Calculations on the surface reaction cyclo[CCCCCH(O)CH](a) → CCHCH(O)CCC(a) on the Mo(110) facet with rev-vdW-DF2 (remark: this method missed its lab check) yield an activation energy from the adsorbed reactant of 0.44 eV.
Calculations on the dissociation of adsorbed Al(N(CH<sub>3</sub>)<sub>2</sub>)Cl into adsorbed AlCl and N(CH<sub>3</sub>)<sub>2</sub> on Al-terminated Al<sub>3</sub>Ti(110) with rev-vdW-DF2 (remark: this method missed its lab check) yield an activation energy from the adsorbed reactant of 0.97 eV.
Calculations on CF<sub>2</sub>O* → CF<sub>2</sub>* + O* on Rh(111) with r2SCAN+rVV10//rev-vdW-DF2 (remark: the same calculation in rev-vdW-DF2 missed its lab check; the slab's lower magnetic state isn't used) yield an activation energy from the adsorbed reactant of 1.04 eV and an apparent activation energy relative to the gas-phase reactant of 0.16 eV.
With r2SCAN+rVV10//rev-vdW-DF2, we obtain for the reaction CHCHCHCCHO* → CCHCHCCHO* + H* on Ir(111) (remark: the same calculation in rev-vdW-DF2 missed its lab check) an activation energy from the adsorbed reactant of 0.56 eV.
With rev-vdW-DF2, we obtain for CNH<sub>2</sub>* → NH<sub>2</sub>* + C* on the Si/Ti-terminated C54-TiSi<sub>2</sub>(131) surface (a < b < c) (remark: this method missed its lab check; the surface itself rearranges) an activation energy from the adsorbed reactant of 1.10 eV.
Calculations on CHCHCHCHCH(a) → CHCHCH(a) + C<sub>2</sub>H<sub>2</sub>(a), RhAl(110), Al/Rh termination with RPBE//rev-vdW-DF2 yield an activation energy from the adsorbed reactant of 0.93 eV.
With rev-vdW-DF2, we obtain for H<sub>2</sub> dissociation (H<sub>2</sub>* → 2 H*) on Ru(0001) with 2.0 preadsorbed CH<sub>2</sub>CHCHCH<sub>2</sub> per nm² (slab cell with a surface area of 1.02 nm²) (remark: this method missed its lab check on clean surfaces' barriers; an adsorbed state may be short-lived) an activation energy from the adsorbed reactant of 0.04 eV.
With optB88-vdW//rev-vdW-DF2, we obtain for H<sub>2</sub>(a) → 2 H(a), Ti<sub>5</sub>Si<sub>3</sub>(0001), Si/Ti termination (remark: the same calculation in rev-vdW-DF2 missed its lab check; the program warned about an electronic state; the saddle is mainly another motion than the bond's breaking) an activation energy from the adsorbed reactant of 0.12 eV and an apparent activation energy relative to the gas-phase reactant of -0.23 eV.
Calculations on hydrogen transfer from adsorbed (CH<sub>3</sub>)<sub>3</sub>CN to the N-terminated ε-TaN(10-11) surface to form adsorbed CH<sub>3</sub>C(CH<sub>2</sub>)(CH<sub>3</sub>)N with r2SCAN+rVV10//rev-vdW-DF2 (remark: the same calculation in rev-vdW-DF2 missed its lab check) yield an activation energy from the adsorbed reactant of 1.16 eV.
With rev-vdW-DF2, we obtain for the reaction SiCl2OC(CH3)(CHC(CH3)(O))* → SiClOC(CH3)(CHC(CH3)(O))* + Cl* on Ni/Si-terminated NiSi(010) (axes b < a < c) (remark: this method missed its lab check; the top lies below the separated reactants or products) an activation energy from the adsorbed reactant of -0.02 eV.
With RPBE//rev-vdW-DF2, we obtain for scission of chemisorbed NH<sub>3</sub> into adsorbed NH<sub>2</sub> and adsorbed H on CsCl-type RuSi(110) with Ru/Si termination an activation energy from the adsorbed reactant of 1.46 eV and an apparent activation energy relative to the gas-phase reactant of 0.95 eV.
Calculations on the reaction CNH* → NH* + C* on Mo/Si-terminated tetragonal MoSi2(110) with rev-vdW-DF2 (remark: this method missed its lab check) yield an activation energy from the adsorbed reactant of 1.18 eV.
With optB88-vdW//rev-vdW-DF2, we obtain for SiI<sub>4</sub>(ads) → SiI<sub>3</sub>(ads) + I(ads) on CoSi(100) with mixed Co/Si termination (remark: the same calculation in rev-vdW-DF2 missed its lab check; an adsorbate has partly split; further bonds break past the saddle) an activation energy from the adsorbed reactant of 0.04 eV.
Calculations on CH<sub>3</sub>C(C)CH(a) → CH<sub>3</sub>CC(a) + CH(a), NiAl(110), Al/Ni termination with rev-vdW-DF2 (remark: this method missed its lab check) yield an activation energy from the adsorbed reactant of 1.16 eV.
With RPBE//rev-vdW-DF2, we obtain for the reaction SiHN(C(CH3)(NCH3))(CH3)* → Me-amd* + SiH* on Sc/Si-terminated ScSi(010) (axes c < a < b) (Me-amd: N,N'-dimethylacetamidinate) (remark: the program warned about an electronic state) an activation energy from the adsorbed reactant of 0.01 eV.